Calculated properties

When thermal-mode ALD of WSi₂, step 1 WCl₆, step 2 Si₃H₈, on the Si-terminated tetragonal WSi₂(112) growth surface (doses: 10 Pa for 2 s then 100 Pa for 10 s, with 5 s purges) is calculated with a mean-field microkinetic model on r²SCAN+rVV10//rev-vdW-DF2 (worse than guessing on published processes) (remark: this model missed its lab check; some by-products' volatility is assumed; saturation is unsure, as dense layers rebuild the surface; no growth of WSi2; that may be false, as this functional puts deposition too far uphill; the amount may depend on the film's assumed reach), the net Si growth per cycle (400 °C) is 0.00 atoms/nm². We ran a mean-field microkinetic model on r²SCAN+rVV10//rev-vdW-DF2 (worse than guessing on published processes) on thermal ALD of TiSi on Si-terminated TiSi(210) (axes b < c < a) from TiI4, then Si2Cl6, then H2 (doses: 10 Pa for 2 s then 100 Pa for 10 s then 100 Pa for 10 s, with 5 s purges) (remark: this model missed its lab check; some by-products' volatility is assumed; no growth of TiSi; that may be false, as this functional puts deposition too far uphill; not yet steady) and found that its net Si growth per cycle (300 °C) is 0.00 atoms/nm² and its net Ti growth per cycle (300 °C) is 0.00 atoms/nm². When thermal ALD of Ti5Si3 on Si/Ti-terminated Ti5Si3(0001) from Ti(N(CH3)2)2Cl2, then SiH3CH3 (doses: 10 Pa for 2 s then 100 Pa for 10 s, with 5 s purges) is calculated with a mean-field microkinetic model on rev-vdW-DF2 (worse than guessing on published processes) (remark: this model missed its lab check; growth from the precursor alone may be false; the model has no sink for the precursor's carbon, so any that stays limits growth; saturation is unsure, as dense layers rebuild the surface; no growth of Ti5Si3, with solid SiC favoured; that may be false, as this functional puts deposition too far uphill; the precursor alone deposits more if its residues can form a compound), the net Si growth per cycle (400 °C) is 0.00 atoms/nm² and the net Ti growth per cycle (400 °C) is 0.00 atoms/nm². When thermal ALD of TiSi2 on Si/Ti-terminated C54-TiSi2(131) (axes a < b < c) from Ti(CH3)2Cp2, then Si3H8 (doses: 10 Pa for 2 s then 100 Pa for 10 s, with 5 s purges) is calculated with a mean-field microkinetic model on optB88-vdW//rev-vdW-DF2 (worse than guessing on published processes) (remark: this model missed its lab check; the model has no sink for the precursor's carbon, so any that stays limits growth; saturation is unsure, as dense layers rebuild the surface; no growth of TiSi2, with solid C favoured; that may be false, as this functional puts deposition too far uphill), the net Si growth per cycle (400 °C) is 0.00 atoms/nm² and the net Ti growth per cycle (400 °C) is 0.00 atoms/nm². We ran a mean-field microkinetic model on RPBE//rev-vdW-DF2 (worse than guessing on published processes) on thermal ALD of ZrSi2 on Si-terminated ZrSi2(021) (axes c < a < b) from ZrCp2Cl2, then SiHCl3, then H2 (doses: 10 Pa for 2 s then 100 Pa for 10 s then 100 Pa for 10 s, with 5 s purges) (remark: this model missed its lab check; the model has no sink for the precursor's carbon, so any that stays limits growth; some by-products' volatility is assumed; no growth of ZrSi2; that may be false, as this functional puts deposition too far uphill) and found that its net Si growth per cycle (100 °C) is 0.00 atoms/nm², its net Zr growth per cycle (100 °C) is 0.00 atoms/nm², its net Si growth per cycle (200 °C) is 0.00 atoms/nm², its net Zr growth per cycle (200 °C) is 0.00 atoms/nm², its net Si growth per cycle (300 °C) is 0.00 atoms/nm² and its net Zr growth per cycle (300 °C) is 0.00 atoms/nm². We ran a mean-field microkinetic model on optB88-vdW//rev-vdW-DF2 (worse than guessing on published processes) on thermal ALD of IrSi on Si-terminated IrSi(011) (axes b < a < c) from Ir(EtCp)(cod), then Si2Cl6, then H2 (doses: 10 Pa for 2 s then 100 Pa for 10 s then 100 Pa for 10 s, with 5 s purges, cod: 1,5-cyclooctadiene) (remark: this model missed its lab check; growth from the precursor alone may be false; the model has no sink for the precursor's carbon, so any that stays limits growth; no growth of IrSi, with solid C favoured; that may be false, as this functional puts deposition too far uphill) and found that its net Si growth per cycle (400 °C) is 0.020 atoms/nm². We ran a mean-field microkinetic model on r²SCAN+rVV10//rev-vdW-DF2 (worse than guessing on published processes) on thermal-mode ALD of NbSi₂, step 1 NbI₅, step 2 SiH₂I₂, on the Si-terminated NbSi₂(101̄2) growth surface (doses: 10 Pa for 2 s then 100 Pa for 10 s, with 5 s purges) (remark: this model missed its lab check; saturation is unsure, as dense layers rebuild the surface; no growth of NbSi2, with solid Nb3I8 favoured; that may be false, as this functional puts deposition too far uphill; the outcome rests on a by-product's vapour pressure, which is very unsure) and found that its net Si growth per cycle (100 °C) is -0.0070 atoms/nm².